{"formula": "ZrHfO4", "sg": "No. 7", "case": "Ti_Hf-Y_Hf pair, polar orthorhombic phase, Hf and Zr in alternate (001) planes, charge -1, atom: O with 1 Ti at 1.82 Å, 1 Zr at 2.24 Å and 1 Y at 2.34 Å, 1.8 Å from the defect", "xc": "r2SCAN ΔSCF", "remark": "such values missed their lab check", "O 1s core-level shift relative to the same site in the perfect crystal [eV]": -0.18, "O 1s core-level binding energy shift relative to the average over O sites in the perfect crystal [eV]": -0.40, "initial-state contribution to the O 1s core-level shift relative to the same site in the perfect crystal [eV]": 0.16, "ΔE_B(O 1s) due to final-state effects (vs. the same site in the pristine host) [eV]": -0.34}
{"formula": "amorphous HfO2/amorphous Al2O3 heterostructure", "case": "O atom (bonded to 3 Al at 1.76 to 1.89 Å; 2.3 Å from the defect's centre; 1.9 Å into the amorphous Al2O3 from the interface) at an O vacancy (charge 0; 0.1 Å into the amorphous Al2O3 from the interface) in a stack", "xc": "r2SCAN ΔSCF on HSE06 geometries", "remark": "atoms' shifts narrowly missed their lab check; one small model of the interface; a lower structure may be missing", "O 1s BE shift vs. the same atom without the defect [eV]": -0.37}